Calculated properties

compound & space group & functional & result \\
\hline
Rh$_4$NbLa$_2$As$_3$ & P$\bar{4}$m2, No. 115 & r2SCAN & 5d orbital population per La atom (occupied states) 2.2; normalized first moment of the occupied La 5d projected density of states about E$_F$ -2.73 eV; 4f orbital population per La atom (occupied states) 0.2; normalized first moment of the occupied La 4f projected density of states about E$_F$ -1.96 eV; 4d orbital population per Nb atom (occupied states) 4.2; normalized first moment of the occupied Nb 4d projected density of states about E$_F$ -2.65 eV \\
SrCa2Si3O9 & P-1 & r2SCAN & elastic constant C$_{11}$ 155 GPa; elastic constant C$_{12}$ 49.3 GPa; elastic constant C$_{13}$ 41.9 GPa; elastic constant C$_{22}$ 152 GPa; elastic constant C$_{23}$ 43.4 GPa; elastic constant C$_{33}$ 190 GPa \\
Al$_3$RuLa$_3$Si$_2$ & P$\bar{6}$2m, No. 189 & r2SCAN & elastic constant C$_{11}$ 104 GPa; elastic constant C$_{12}$ 49.1 GPa; elastic constant C$_{13}$ 62.3 GPa; elastic constant C$_{33}$ 169 GPa; elastic constant C$_{44}$ 78.5 GPa \\
ZrHg$_3$Te$_2$Br$_6$ & C2/m, No. 12 & r2SCAN+rVV10 & calculated minimum direct band gap with spin-orbit coupling 2.06 eV \\